First-principles data

trigonal InSiTe₃ (P3̄1m), electrons as charge carriers; r²SCAN + spin-orbit coupling (remark: The undoped crystal's own electrons and holes change the coefficient by 10 μV/K or more up to 10¹⁸ per cm³ at 600 K and up to 10¹⁹ at 900 K, and the second set's often at heavier doping and lower temperature too. Those values hang on the gap, and on giving electrons and holes the same relaxation time. r2SCAN usually makes a gap too narrow. HSE06 gives these bands a gap of 0.81 eV); highest power factor normalised by the relaxation time at 300 K 8.2 ×10¹⁰ W/(m K² s); highest power factor normalised by the relaxation time at 600 K 26 ×10¹⁰ W/(m K² s); highest power factor normalised by the relaxation time at 900 K 44 ×10¹⁰ W/(m K² s)